Calculated properties

Compound; Case; Method; Remark; Result
single-layer CuGaP2S6 with the CuInP2S6 structure; up-polarized, optimized from a polar initial structure; PBEsol in Quantum ESPRESSO on VASP's geometries; "not checked against measurements; another form is lower than the polar one"; out-of-plane polarization P_2D (positive upward) 3.85 pC/m
amorphous SiOCN with 11% H (modelled as Si40O40N18C10H14); reaction Si-N + CH3OH → Si-OCH3 + H-N of one molecule with one Si-N bond, at one 1.74 Å bond picked for a low transition state, with the attacked Si bonded to 1 O and 3 N, and the leaving N to 3 Si at angles of 110° and 115° to the bond; PBE0-D3(BJ) on r²SCAN+rVV10 geometries; "barely checked against measurements; the glass is a bond-switching model; probably about 0.2 eV too low, to judge by coupled cluster on molecules; the attacked bond doesn't fully break"; "ETS (vs. free gas + empty glass) 0.12 eV; ΔE‡ relative to the molecule's lowest minimum beside the bond 0.90 eV"
non-crystalline Ga-Zn oxide of metal composition Ga:Zn = 1:5; "O atom (bonded to 4 Zn; 3.62 Å from the defect) at an O vacancy holding two H (charge +2; as one H on metal and a hydroxyl; the missing O was bonded to 2 Ga and 1 Zn; nearest metals Ga at 1.7 Å, Zn at 2.0 Å, Ga at 2.9 Å, Zn at 3.0 Å and Ga at 3.3 Å)"; LAK on r²SCAN geometries; "such values missed their lab check; a learned potential made the glass"; ¹⁷O C_Q -2.49 MHz
O-vacancy defect near the Hf0.5Zr0.5O2(100) (orthorhombic)/SiO2 (amorphous) interface; 5.0 Å into the amorphous SiO2 from interface 1, total charge 0, reaction: Si-Si + HF → Si-F + H-Si; HISS; "one path at one site in one model; may include a change elsewhere in the stack; not checked against measurements"; "EIS relative to neutral site + HF(g) -0.29 eV; transition-state energy relative to the isolated neutral site and gas-phase HF 1.24 eV; relative energy of the final state (zero: separated neutral site and HF gas molecule) -1.97 eV"